formula	space group	system	measured	method	calculated VBM–CBM gap [eV]
c-zirconium(IV) nitride	-	biaxial ε∥ = +1%, (110) plane	unstrained Zr3N4 (cubic Th3P4 type, I-43d): band gap 1.6 eV (direct; spectroscopy combined with theory, soft X-ray spectroscopy)	r²SCAN	0.99
Au4MnHf	P4/mmm	-	-	LDA	0.00
stannite-type CdCu2GeTe4	-	pressure: 2 GPa	-	vdW-DF3-opt2	0.00
GaAl2InSb4	I-4	-	-	HSE	1.25
KRb3Br4F4	Amm2	-	-	DD-RSH-CAM+SOC	5.55
rock-salt GaN	Fm-3m	-1% uniaxial strain along [001]	unstrained GaN (hexagonal, P63mc): band gap 3.4 eV	HSE	1.80
Al6GaP4As3	R3m	biaxial ε∥ = +1%, (11-20) plane	-	HSE	1.93
AgTlSe2	C2/m	-	AgTlSe2 (phase not stated): band gap 0.72 eV	r²SCAN	0.00